[HSE06 + Boltzmann transport with a constant mean free path] hexagonal barium disilicide (BaSi₂) (P6/mmm, hexagonal), r2SCAN structure (remark: the same calculation in r2SCAN missed its lab check; the lattice has imaginary phonons at 295 K in one or more functionals; so anisotropic that a polycrystal's value can lie far from the mean): apparent carrier density from the size of the mean Hall coefficient at 295 K = 12.5 ×10²² cm⁻³, Hall mobility at 295 K per nm of mean free path = 0.393 cm²/(V s)
[r²SCAN+rVV10] model native oxide of W: a-WO₃, 4.1 OH nm⁻², H2 adsorbed on a full inhibitor layer of (dimethylamino)trimethylsilane (bound by SiMe3(NMe2) + H* → SiC3H9* + C2H7N; 2.7 per nm²), 1.46 nm² cell (remark: one patch of a glass that a learned potential made): change in the cell's dipole moment on adsorption (positive if its positive end points outward) = 0.01 e Å, zero-point correction to the adsorption energy = 0.06 eV, harmonic entropy of adsorption (250 °C, 1 bar) = -74 J/(mol K)
[DFT (PBEsol)] cubic tantalum (Ta) (Im3̄m, cubic), under a constant hydrostatic pressure of 8 GPa, in tension along [111], other stresses relaxed, stress and strain counted from the hydrostatic state: true tensile stress (at 1% tensile strain) = 2.28 GPa, true tensile stress (at 2.5% tensile strain) = 5.50 GPa, true tensile stress (at 5% tensile strain) = 9.94 GPa, true tensile stress (at 7.5% tensile strain) = 12.4 GPa, true tensile stress (at 10% tensile strain) = 13.7 GPa, true tensile stress (at 12.5% tensile strain) = 16.8 GPa
[LAK on r²SCAN geometries] gallium zinc oxide (amorphous, 1 Ga per 1 Zn), Zn atom (bonded to 4 O at 1.87 to 1.97 Å), defect-free, quenched sample 1 (remark: such values missed their lab check; a learned potential made the glass): quadrupole coupling C_Q of ⁶⁷Zn = -19.0 MHz
[r²SCAN + Boltzmann transport with a constant mean free path] stage-1 rubidium graphite, r2SCAN structure, axes a < b < c (remark: not checked against measurements): transverse orbital magnetoresistance Δρ/ρ (averaged over three axes, with field times mean free path at 100 T nm) = 1.5 %, transverse orbital magnetoresistance Δρ/ρ (averaged over three axes, with field times mean free path at 1000 T nm) = 52 %, longitudinal orbital magnetoresistance Δρ/ρ (averaged over three axes, with field times mean free path at 100 T nm) = 0.84 %, longitudinal orbital magnetoresistance Δρ/ρ (averaged over three axes, with field times mean free path at 1000 T nm) = 23 %
[harmonic transition-state theory on r²SCAN+rVV10//rev-vdW-DF2] decomposition of chemisorbed or physisorbed AlClI₃ to surface-bound AlClI₂ and I on Al/Rh-terminated RhAl(110) (remark: the same calculation in rev-vdW-DF2 missed its lab check on barriers; the saddle is mainly another motion than the bond's breaking; further bonds break past the saddle): log10 of the forward rate constant in s⁻¹ (200 °C) = 11.2, log10 of the forward rate constant in s⁻¹ (300 °C) = 11.3, log10 of the forward rate constant in s⁻¹ (400 °C) = 11.5
[DFT (PBEsol)] Ga/Ta co-substituted Pca2₁ Hf₀.₅Zr₀.₅O₂ (Ga on 6.25% of cation sites, Ta on 6.25% of cation sites), stress-free, one quasi-random Hf14Zr14Ga2Ta2O64 cell, uniform polarization reversal with the polar and spacer layers swapping roles (remark: not checked against measurements): energy of the reversed state relative to the start, with the dopants left in place = 8.1 meV per formula unit, spontaneous polarization (half the charge switched along c) = 50.2 μC/cm²
[CCSD(T)//ωB97X-D3(BJ)] gas-phase DEA channel Ni(C₂H₄)(CO) + e⁻ → Ni(CO)⁻ + C₂H₄ (remark: not checked against measurements; some of this molecule's thresholds have a large triples correction): thermochemical threshold energy at 0 K = 1.00 eV
[DD-RSH-CAM] zinc-blende GaSb (F-43m), As on Ga's site: distance from the As atom to its nearest neighbour, Sb (charge +2) = 2.69 Å, displacement of the As atom from the lattice site (charge +2) = 0.04 Å, distance from the As atom to its nearest neighbour, Sb (charge +1) = 2.70 Å, displacement of the As atom from the lattice site (charge +1) = 0.04 Å
[r²SCAN-D4//ωB97X-D3(BJ)] gas-phase dissociative electron attachment e⁻ + InMe2(SiMe3) → InMe(SiMe3) + CH3⁻ (remark: not checked against measurements): thermochemical threshold energy at 0 K = 2.51 eV
[CCSD(T)//ωB97X-D3(BJ)] electron attachment to an isolated BO(OH) molecule with dissociation into neutral BO and the OH⁻ anion (remark: not checked against measurements): thermochemical threshold energy at 0 K = 4.28 eV
[PBEsol ΔSCF on r²SCAN+rVV10 geometries] bare Si(100) in the p(2×2) buckled-dimer reconstruction, O atom (bonded to C) of intact adsorbed CO, coverage 0.85 per nm² (remark: less sure, as electrons probably drifted into a level that the hole pulls down): core-level O 1s binding energy (from the vacuum level of the adsorbate-free surface, calibrated to one measured line) = 538.37 eV
[optB88-vdW//r²SCAN+rVV10] bare tungsten(110), MoCl5 adsorbed on a full inhibitor layer of methanesulfonic acid (bound by MeSO3H → CH3SO3* + ½ H2; 6.1 per nm²), 1.48 nm² cell (remark: not checked against measurements; the adsorbed precursor is ionized, so this holds only at about one per cell): molecular adsorption energy (negative if bound) = -1.87 eV
[r²SCAN+rVV10] octafluorocyclobutane adsorbed on bare cubic TaN(100), distorted, coverage 0.65 per nm², reacted: split into C4F6 (on Ta) and 2 × F (on Ta), 2 C-F bonds opened (remark: the thin slab distorts; the surface is metastable, as it has a lower form): shortest bond from adsorbate F to surface Ta = 1.92 Å
[RPA+rSE@PBEsol//r²SCAN+rVV10] RuO4 adsorbed on dried amorphous SiO2, with strained, exposed Si and 1.4 free OH per nm², coverage 0.69 per nm², intact (remark: not checked against measurements; one small patch, and a learned potential made the glass; the surface is metastable, as it has a lower form): adsorption energy (negative if bound) = -1.02 eV
[r²SCAN on r²SCAN+rVV10 geometries] clean (0001) surface of ruthenium, surface Ru atom (bonded to H and 9 Ru, and to C of the adsorbate; level with the adsorbate-free surface's top heavy atom) beside the adsorbed product of the step AlMe3 → AlMe2* + Me*, coverage 0.99 per nm² (remark: the product may have lower forms): Bader charge of Ru (ground state) = 0.04 e, Bader charge of Ru (with the core hole, counting its charge) = -0.24 e
[transition-state theory on HSE06-D3(BJ)//r²SCAN+rVV10] Cl-covered Si₀.₅Ge₀.₅(100)-(2×1) in which both atoms of every dimer carry one Cl each, reaction B2H6 → B2H5* + H*, 1.22 nm² cell, gas at 10 Pa (remark: r2SCAN+rVV10 missed its lab check on sticking probabilities; a lower path may exist; one random arrangement of the alloy; with estimated vibrations): log10 of the rate constant of the reaction from the adsorbed state in s⁻¹ (250 °C) = -6.9
[LDA on r²SCAN+rVV10 geometries] (100) slab of the tetragonal P42/nmc polymorph of ZrO₂ between short-circuited W(110) capacitor plates, 8 cation planes thick, clamped to the polar phase's lattice, pseudocubic indices, fourfold axis in the plane along the polar phase's long axis, bcc W strained to fit the film, abrupt single-domain model (remark: not checked against measurements): energy relative to the same capacitor with a polar film = 35 meV per formula unit, part of the energy relative to the polar capacitor that comes from the two interfaces and the field = 0.02 J/m²
[scalar-relativistic ωB97M-V] an isolated pair of neutral Ta and Tl atoms, lowest electronic state found, relative to the separate atoms (remark: not checked against measurements): interaction energy (1 Å apart) = 333.3 eV, interaction energy (1.1 Å apart) = 212.5 eV
[r²SCAN-D4//ωB97X-D3(BJ)] gaseous Si(vinyl)2, name: divinylsilicon (remark: not checked against measurements): vertical ionization energy = 7.90 eV, adiabatic ionization energy = 7.40 eV, vertical electron affinity = 1.10 eV, adiabatic electron affinity = 1.31 eV, anion vertical detachment energy = 1.30 eV
[PBE0-D3(BJ)//ωB97X-D3(BJ)] electron-impact ion-pair formation from gas-phase Al(CF₃)₃ yielding rearranged Al(CF₃)₂⁺ and the CF₃⁻ anion (remark: not checked against measurements): thermochemical threshold energy at 0 K = 6.91 eV
[hybrid DFT (HSE06)] wurtzite Ga0.75Sc0.25N with Y on 16.7% of the cation sites, stress-free, one quasi-random Ga28Sc12Y8N48 cell (remark: the same calculation in r2SCAN+rVV10 missed its lab check): optical permittivity perpendicular to c = 5.51, optical permittivity along c = 5.63
[r²SCAN+rVV10] vacuum-separated HfO₂ (101) slab containing 8 cation planes and constructed from the non-centrosymmetric orthorhombic structure (space group Pca2_1), polar axis c, at +1.5% biaxial strain, with 1 × (OH⁻ added on the positive face and H⁺ added on the negative face) per 37 Å² cell (remark: not checked against measurements): mean bond length in cation layer 7 (counted from the polarization's positive face) = 2.135 Å, mean bond length in cation layer 8 (counted from the polarization's positive face) = 2.068 Å
[optB88-vdW//rev-vdW-DF2] the reaction cyclo[CH(O)CHCHCHCHCH]* + O* → cyclo[CCHCH(O)CHCHCH]* + OH* on Rh(211) (remark: not checked against measurements): reaction energy (each species adsorbed separately) = 0.34 eV
[ωB97M-V//ωB97X-D3(BJ)] gaseous GeO(OH), name: hydroxooxogermanium (remark: spin-contaminated): change in the cation's energy on relaxing from the neutral's geometry = -1.15 eV
[RPBE//rev-vdW-DF2] monoclinic niobium tetrachloride (NbCl₄) (C2/m, monoclinic) (remark: not checked against measurements): harmonic enthalpy of formation at 298 K (from solid Nb and Cl2 gas at 1 bar) = -1.196 eV/atom
[DFT (r2SCAN)] wurtzite-type AlN containing Zr at 12.5% of cation sites and charge-balancing cation vacancies at 4.17% of cation sites, stress-free, one quasi-random Al40Zr6N48 cell, uniform polarization reversal through the layered hexagonal structure (remark: not checked against measurements): switching barrier = 158.2 meV per formula unit, energy of the reversed state relative to the start, with the dopants left in place = 5.2 meV per formula unit, spontaneous polarization (half the charge switched along c) = 117.8 μC/cm²
[HSE06-D3(BJ)//r²SCAN+rVV10] amorphous Si3N4 with 4.3 F and 4.3 NH per nm², etch step (*N)3SiF + HF(g) + H2O(g) → (*N)2SiF2 + *NH + H2O(g) (HF breaking the Si-N back bond, with H2O as the proton's relay), at the Si that starts bonded to F at 1.58, N at 1.73, N at 1.77 and N at 1.80 Å, whose 1.77 Å bond breaks, 1.16 nm² cell (remark: one patch of a glass that a learned potential made; one site of one small amorphous model; the surface is metastable, as it has a lower form): calculated gap of the thin slab with its surface states (before the step) = 4.97 eV, highest occupied level of the slab (before the step, relative to vacuum) = -6.93 eV, lowest unoccupied level of the slab (before the step, relative to vacuum) = -1.96 eV, calculated gap of the thin slab with its surface states (at the transition state) = 5.03 eV
[r²SCAN-D4//ωB97X-D3(BJ)] gas-phase negative-ion formation process AlF + e⁻ → F + Al⁻ (remark: not checked against measurements): thermochemical threshold energy at 0 K = 6.24 eV
[scalar-relativistic r²SCAN] single gas-phase pair of neutral C and Lu atoms, lowest electronic state found, positive if the Lu end is positive: dipole moment (0.2 Å apart) = -0.10 D, dipole moment (0.25 Å apart) = -0.05 D, dipole moment (0.3 Å apart) = 0.59 D, dipole moment (0.35 Å apart) = 0.60 D, dipole moment (0.4 Å apart) = 0.41 D, dipole moment (0.45 Å apart) = 0.22 D
[ωB97M-V//ωB97X-D3(BJ)] the gas-phase dissociation AlBr3(CO)⁺ → AlBr3⁺ + CO (remark: not checked against measurements): dissociation energy at 0 K = 0.88 eV
[RPBE on rescaled r²SCAN geometries] added hydrogen atom in amorphous TaN, in one cell, at the most stable site, with nearby atoms Ta 1.88, Ta 2.06, Ta 2.22 Å away, without zero-point energy (remark: not checked against measurements; a learned potential made the glass): solution energy at the most stable site (per atom, from H2 gas) = -0.32 eV